Computed values

1. (0001)-oriented hexagonal La$_{2}$O$_{3}$ with a hydroxylated surface carrying 10.0 OH sites per nm², Al atom (in CH4AlO; bonded to O and C, and to 2 O of the surface) of the adsorbed product of the step O-AlMe2* + H2O → O-AlMe(OH)* + CH4 (earlier: AlMe3 monomer binds at O-H and loses Me as CH4), at a coverage of 0.83/nm²: r2SCAN on r2SCAN+rVV10 geometries (remark: one of several forms of this termination; the surface is metastable, as it has a lower form; the product may have lower forms; a little less sure, as it converged slowly) final-state partial charge on Al from Bader analysis, including the charge of the core hole 2.74 e, Bader electron gain ΔN of the adsorbate in response to core ionization (overestimates the transferred charge) 0.31
2. alpha-aluminum oxide, (Y$_\text{Al}$–N$_\text{O}$) defect complex, charge state +1: r²SCAN Bader effective charge of an individual Al atom at a distance of 4.7 Å from the defect center 2.50 e, Bader effective charge of an individual O atom at a distance of 5.0 Å from the defect center -1.67 e
3. AlN(0001) with 75% F coverage relative to the top-layer Al sites, surface Al atom (bonded to 3 N, and to C of the adsorbate; 1.7 Å below the adsorbate-free surface's top heavy atom; Al-N 1.90 to 1.91 Å, Al-adsorbate C 2.08 Å) beside intact adsorbed GaMe3, at a coverage of 1.00/nm²: r2SCAN on r2SCAN+rVV10 geometries (remark: the slab has an unscreened polarization field; at best metastable, as a reacted form is lower; a bond of the surface opens) ground-state q$_{Bader}$(Al) 2.38 e, final-state partial charge on Al from Bader analysis, including the charge of the core hole 2.56 e